DFT results

| formula | system | method | remark | result |
|---|---|---|---|---|
| amorphous SiO2 with 4.1 OH per nm² | band of the antisymmetric N-C stretch of CH2 bonded to C and N (mixed with the rock of CH3 bonded to C; rock of CH2 bonded to C and N; one mode per cell) at the reacting site after the step O-H* + SiMe3(NEt2) → O-SiMe2(NEt2)* + CH4, 1.5 nm² cell | r2SCAN+rVV10 | one small patch, and a learned potential made the glass; the product may have lower forms | average length of the stretching bonds 1.481 Å; longitudinal Cartesian force constant between the bonded atoms 16.4 eV/Å²; relative contribution of the named vibration to the band 40 % |
| β-Si3N4(10-10) with 4.5 NH2/nm² and 4.5 NH/nm² | band of the antisymmetric C-H stretch of CH3 bonded to N (the highest in wavenumber of 3 such; 5 modes per cell) at the reacting site after the step N-H* + Hf(NMe2)4 → N-Hf(NMe2)3* + HNMe2, 1.3 nm² per periodic cell | rev-vdW-DF2 | the product may have lower forms | average length of the stretching bonds 1.104 Å |